DFT results

When Co-Si divacancy in CoSi2 (Fm-3m) is calculated with r2SCAN + transition-state theory with r2SCAN vibrations (remark: this method missed its lab check on diffusion in compounds; the vibrations may not be converged with the k-points; the vibrations' electronic state is unsure), the lg D of the migrating defect, D in cm² s⁻¹, 300 °C is -11.3. When the Ca adatom on Al-terminated I4/mmm Al4Ca(101) (ideal cut, lowest-energy termination) is calculated with r2SCAN + transition-state theory with r2SCAN vibrations (remark: this method missed its lab check on pure metals' adatoms; a lower path may exist; this ideal face wouldn't be stable in equilibrium), the log₁₀(D∥ / cm² s⁻¹) of the defect at 300 °C, parallel to [010] is -14.7. We ran RPBE + transition-state theory with r2SCAN vibrations on a single Si vacancy at the mixed Pd/Si-terminated Pd2Si(10-10) surface (Fe2P type) (ideal cut, lowest-energy termination) (remark: the same calculation in r2SCAN missed its lab check on pure metals' adatoms; the vibrations may not be converged with the k-points; the crystal distorts easily, so it may depend on the cell; may be far off, as the crystal is nearly unstable) and found that its log₁₀(D∥ / cm² s⁻¹) of the defect at 300 °C, parallel to [001] is -13.3, its decimal logarithm of the thickness-weighted surface mass diffusivity δD in cm³/s at 100 °C, [001] direction, in the stoichiometric crystal is -32.6, its decimal logarithm of the thickness-weighted surface mass diffusivity δD in cm³/s at 300 °C, [001] direction, in the stoichiometric crystal is -24.7 and its decimal logarithm of the thickness-weighted surface mass diffusivity δD in cm³/s at 400 °C, [001] direction, in the stoichiometric crystal is -22.4. When a vacant Sc site on the Sc/Si-terminated (001) facet of ScSi (structure type CrB) (ideal cut) is calculated with r2SCAN + transition-state theory with r2SCAN vibrations (remark: this method missed its lab check on pure metals' adatoms; a lower path may exist), the log10 of the defect diffusion coefficient in cm²/s at 300 °C perpendicular to [100] is -25.8, the log10 surface mass diffusivity δD [cm³/s], stoichiometric crystal, across [100], 100 °C is -62.2, the log10 surface mass diffusivity δD [cm³/s], stoichiometric crystal, across [100], 300 °C is -43.5 and the log10 surface mass diffusivity δD [cm³/s], stoichiometric crystal, across [100], 400 °C is -38.3.